Simulation summary

[PBE0-D3(BJ)] the gas-phase reaction Ru(vtms)(CO)4 → Ru(vtms)(CO)3 + CO, vtms: vinyltrimethylsilane: Ru-C distance to the leaving ligand in the reactant = 1.935 Å, total Wiberg-Mayer bond order to the leaving ligand = 0.79, relaxed force constant of the bond that breaks = 240 N/m, Bader charge on the leaving ligand in the reactant = -0.11 e, electronic dissociation energy to unrelaxed fragments = 203 kJ/mol
[HSE06 ΔSCF on r²SCAN geometries] amorphous indium gallium zinc oxide with an atomic ratio of In:Ga:Zn = 3:1:2, metal atom (of those within 4 Å) whose 1s level changes most at an O vacancy (charge +2) (remark: not checked against measurements; a learned potential made the glass; without the cell's charged background, about 0.2 eV higher per unit of positive charge; some sites include a lasting rearrangement of the glass): core-level In 3d binding-energy shift (relative to its element's mean in the defect-free film, mean over 12 sites where that is In) = 0.54 eV, core-level In 3d binding-energy shift (relative to its element's mean in the defect-free film, lowest of 12 sites where that is In) = -0.01 eV, core-level In 3d binding-energy shift (relative to its element's mean in the defect-free film, highest of 12 sites where that is In) = 0.98 eV, core-level In 3d binding-energy shift (relative to its element's mean in the defect-free film, mean over the 4 sites where it's bonded to 4 O) = 0.73 eV, core-level In 3d binding-energy shift (relative to its element's mean in the defect-free film, mean over the 8 sites where it's bonded to 5 O) = 0.45 eV, core-level Zn 2p binding-energy shift (relative to its element's mean in the defect-free film, mean over 9 sites where that is Zn) = 0.64 eV
[r²SCAN+rVV10] Si(100)-(2×1), with one H on each dimer atom, band of the wag of CH2 bonded to C and Si (mixed with the rock of CH3 bonded to C; one mode per cell) at the reacting site after the step Si-H* + Si(nPr)(OMe)3 → Si-Si(nPr)(OMe)2* + MeOH, 1.2 nm² cell (remark: the product may have lower forms): share of the named motion in the band = 65 %
[transition-state theory on ωB97M-V//r²SCAN+rVV10] Cu2O(100) with 5.6 bridging OH per nm² (a model of copper's native oxide), H2O adsorbed on a full inhibitor layer of butanethiol (bound by BuSH + OH* → C4H9S* + H2O; 5.6 per nm²), 1.43 nm² cell (remark: r2SCAN+rVV10 missed its lab check on layers' densities and losses): Arrhenius activation energy of molecular desorption (250 °C) = 0.03 eV, log10 of the rate constant of molecular desorption in s⁻¹ (150 °C) = 12.7, log10 of the rate constant of molecular desorption in s⁻¹ (250 °C) = 12.8, log10 of the rate constant of molecular desorption in s⁻¹ (350 °C) = 12.8, log10 of the rate constant of molecular desorption in s⁻¹ (450 °C) = 12.8
[ωB97M-V/SMD//B3LYP-D4] combined attack of HF and H3O⁺ on an YF2(H2O)-OY(OH)2(H2O) cluster representing Y2O3 with Y–O bond rupture in aqueous medium, 3 further explicit waters, etchant at 1 mol/L, its parts already together, a path on which the metal first binds the new group (remark: this method missed its lab check; includes the metal's uptake of water; the metal may hold too few waters; forms with a further bridge, which can be much lower, were left out): electronic energy of the reactant complex relative to the separated reactants = -259.0 kJ/mol, electronic energy of the first transition state relative to the separated reactants (Y-F forms) = -246.9 kJ/mol, electronic energy of the intermediate relative to the separated reactants (with the bond whole and a new group other than water on the metal) = -297.0 kJ/mol, electronic energy of the second transition state relative to the separated reactants (Y-O breaks) = -258.0 kJ/mol, electronic energy of the product complex relative to the separated reactants = -259.5 kJ/mol
[PBEsol ΔSCF on r²SCAN geometries] wurtzite gallium(III) nitride [P63mc], Mg-vacancy pair (Mg_Ga–Vac_N), charge 0, atom: Ga with 3 N at 1.95 Å, 1.9 Å from the defect (remark: such values missed their lab check, which had only other elements): core-level Ga 2p binding-energy shift (relative to the perfect crystal) = 0.21 eV
[ωB97M-V//r²SCAN+rVV10] α-cristobalite SiO2(101) surface with a single-silanol density of 4.9 nm⁻², reaction O-Co(C5H5)* + H2O → O-Co(OH)* + CpH (co-reactant's ligand exchange; following O-H* + CoCp2 → O-Co(C5H5)* + CpH; the grafted Co is bonded to one O and one OH of the surface), 1.63 nm² cell (remark: not checked against measurements; its electronic state is in doubt; the reference surface isn't in its lowest form; the reference surface relaxed to a lower form): adsorption energy before reaction (negative if bound) = -0.57 eV
[optB86b-vdW on r²SCAN geometries] Ta4N3 [I4/mmm], Mo on Ta's site, an ordered alloy, the lowest of the inequivalent sites, rich limits set by the pure elements or spontaneous vacancies, ignoring other compounds (remark: not checked against measurements): solution energy (Ta-rich, Mo from bulk Mo) = 0.73 eV, solution energy (N-rich, Mo from bulk Mo) = -0.07 eV
[B3LYP-D4/C-PCM with no outer waters] aqueous C2H6NO2⁺, singlet, protonated at amine N and carboxyl O; ligand, in any protonation state: glycinate: highest harmonic wavenumber = 3685 cm-1
[a collision-limit estimate on ωB97M(2)//PBE0-D3(BJ)] gas-phase reaction Ga(guan) → Ga + guan, guan: N,N'-diisopropyl-2-dimethylamidoguanidinato (remark: not checked against measurements): log10 of an upper bound on the high-pressure rate constant in s⁻¹ (200 °C) = -23.5, log10 of an upper bound on the high-pressure rate constant in s⁻¹ (300 °C) = -16.4, log10 of an upper bound on the high-pressure rate constant in s⁻¹ (400 °C) = -11.4
[r²SCAN] amorphous InGaZnO4 of low density (5.53 g/cm³), Zn atom (with a share of the trapped electrons; neighbours O at 1.94, 2.04 and 2.42 Å; nearest metal Ga at 2.49 Å; 1.68 Å from the defect) at an O vacancy (charge 0; the missing O was bonded to 1 Ga and 2 Zn; nearest metals Zn at 1.7 Å, Ga at 1.9 Å, Zn at 2.5 Å, Zn at 3.3 Å and Ga at 3.8 Å) (remark: such values missed their lab check; a learned potential made the glass; it may ionize in a larger cell): quadrupole coupling C_Q of ⁶⁷Zn = 42.2 MHz, field-gradient asymmetry η = 0.30
[r²SCAN+rVV10//rev-vdW-DF2] the reaction CCHCHCCCO* → CCHCHCC* + CO* on Ir(211) (remark: not checked against measurements): reaction energy (each species adsorbed separately) = -1.53 eV